DFT results

crystal	symmetry	case	functional	remark	result
bare β-Ga2O3(010)	-	ordered monolayer of the carboxylic acid C11H5F17O2 (R-COOH → RCOO* + H*, R = 1H,1H,2H,2H-perfluorodecyl, H* on a surface anion), 2.91 molecules per nm², 2 per cell	rev-vdW-DF2	this kind of calculation missed its lab check	height of the monolayer's topmost atom above that of the uncoated surface, excluding hydrogen atoms 12.2 Å
SiH4* → SiH3* + H* on Si-terminated NbSi2(10-12) with 13.7 Si/nm² preadsorbed	-	1.53 nm² of surface per periodic cell	r2SCAN+rVV10//rev-vdW-DF2	not checked against measurements; the layer has a lower arrangement that the search missed	reaction energy at infinite separation of the adsorbed species -1.04 eV
monoclinic ZrO2	-	defect pair of a Hf-for-Zr substitution and an Y-for-Zr substitution, charge -1, atom: Y with 7 O at 2.17 to 2.35 Å, part of the defect	r2SCAN ΔSCF	such values missed their lab check, which had only other elements	ΔEB(Y 3d) relative to Y_Zr (q = -1) 0.02 eV; initial-state contribution to the Y 3d core-level shift relative to substitutional Y on the Zr site in charge state -1 0.02 eV; final-state contribution to the Y 3d core-level shift relative to Y on the Zr site in charge state -1 0.00 eV
the gas-phase ligand exchange HfCl4 + SiF4 → HfCl3F + SiClF3	-	-	transition-state theory with Eckart tunneling on PW6B95-D3(BJ)//ωB97X-D3(BJ)	not checked against measurements; part of the path wasn't followed, so the barrier may be higher	log10 k_HPL at 100 °C (k in cm³/molecule/s) -23.0; log10 k_HPL at 200 °C (k in cm³/molecule/s) -21.1; log10 k_HPL at 300 °C (k in cm³/molecule/s) -19.8; log10 k_HPL at 400 °C (k in cm³/molecule/s) -18.9
Ge(100)-(2×1):H (one H on each dimer atom) with 4.7 H per nm² replaced by Cl	-	reaction H(surface) + 1/2 Cl2(g) → Cl(surface) + 1/2 H2(g), simulation cell with a 1.28 nm² cross-section parallel to the surface	r2SCAN+rVV10	this method missed its lab check on metals	mean differential reaction energy over the range from zero to this coverage -1.60 eV
reaction intermediate for Ga–N bond cleavage by F⁻ in GaF2(H2O)-NHGa(OH)2(H2O) (GaN cluster model) in aqueous solution	-	3 further explicit waters, etchant at 1 mol/L, a path on which the metal first binds the new group; at this point: with the bond whole and a new group other than water on the metal	ωB97M-V/SMD//B3LYP-D4	-	WBI(Ga–N_leaving) 0.45; IAO charge on the central Ga atom 1.35 e; charge of the departing N atom in the intrinsic atomic orbital basis -0.95 e
vapor-phase protolysis SiH3N(CH3)2 + CH3SH -> SiH2(N(CH3)2)(SCH3) + H2	-	-	ωB97M-V//ωB97X-D3(BJ)	this method missed its lab check on activation energies	H(TS) − H(separated reactants) at 298 K on the singlet (S = 0) surface 158.7 kJ mol⁻¹
SiH2I2 + HBr → SiHBrI2 + H2 (gas-phase protonolysis)	-	-	ωB97X-D3(BJ)	-	entropy of reaction at 298 K and 1 bar -22.0 J/(mol K); reaction zero-point energy change ΔE_ZPE -7.8 kJ mol⁻¹
Zn diffusion along the coincidence interface of Cu(111) with N-terminated WC-type TaN(0001)	-	matched at 4:3 surface cells, rotated by 30°, TaN strained by -0.6% and -0.6%	RPBE	the same calculation in r2SCAN missed its lab check; an idealized interface	excess energy of Zn on a substitutional site over the most favorable Zn configuration there 0.00 eV; relative stability of the Zn_Cu–V_Cu pair (energy above the most stable Zn state there) 0.13 eV
polar orthorhombic (Pca21) HfO2 with Sc on 6.25% of the cation sites and compensating vacancies on 1.56% of the O sites	-	(111) film at -1% biaxial strain, one quasi-random Hf30Sc2O63 cell, uniform polarization reversal with the polar and spacer layers swapping roles	PBEsol	the same calculation in r2SCAN+rVV10 missed its lab check; real films switch at far lower fields	ideal coercive field from the steepest point of the switching energy profile, forward 15.3 MV/cm; backward-switching intrinsic Ec, from the steepest gradient of the energy–polarization path 13.3 MV/cm
short-circuited RuO2(100)/Pca2_1-Hf0.5Zr0.5O2(001)/RuO2(100) heterostructure with each electrode terminated by its O plane	-	8 cation planes thick, ordered alloy, rutile RuO2 strained to fit the film, abrupt single-domain model, polarization counted from cubic fluorite, with 1 O removed for each outermost cation at its top interface	RPBE on r2SCAN+rVV10 geometries	not checked against measurements; an electrode reconstructed; sensitive to spin	change in mean electron barrier of both interfaces on polarization reversal (Pup − P_down) 0.88 eV
N vacancy with added 2 H near the interface of pseudomorphic Al0.25Ga0.75N on GaN(0001)	-	1.0 Å into the Al0.25Ga0.75N from interface 1, the Ga face, (0001), of GaN against Al0.25Ga0.75N	HISS	one site in one model; not checked against measurements	passivation reaction energy relative to H2 molecules, with the Fermi level at GaN midgap (negative if exothermic) 0.21 eV
the reaction Ni(PF3)3* → Ni(PF3)2* + PF3* on Al-terminated Ni2Al3(10-11)	-	-	harmonic transition-state theory on RPBE//rev-vdW-DF2	no saddle was found on the path	log10 of the forward rate constant in s⁻¹ at 200 °C 11.0; log10 of the forward rate constant in s⁻¹ at 300 °C 11.4; log10 of the forward rate constant in s⁻¹ at 400 °C 11.7
BH3 on I-precovered Mo(110) (6.2 I/nm²)	-	1.12 nm² of surface per periodic cell	optB88-vdW//rev-vdW-DF2	the same calculation in rev-vdW-DF2 missed its lab check on clean surfaces	adsorption energy E_ads (negative = bound) -1.84 eV; change in adsorption energy relative to the clean surface (positive = weaker binding) 0.97 eV
Al2SbAs	P-4m2, no. 115	K-for-Al substitution, alloy with ordered site occupancies	HSE06	spin-orbit coupling matters here, and is left out	E(−1/−2) - E_VBM 0.88 eV; E_CBM - E(−1/−2) 0.47 eV
acid ionization [Sc(C2H5O7P2)(H2O)4](aq) ⇌ H⁺(aq) + [Sc(C2H5O7P2)(OH)(H2O)3]⁻(aq)	-	ligand, in any protonation state: 1-hydroxyethane-1,1-diphosphonate	ωB97M-V/C-PCM//B3LYP-D4 with no outer waters and a literature proton hydration energy	the same calculation in ωB97M-V/SMD missed its lab check	pKa (25 °C) 2.5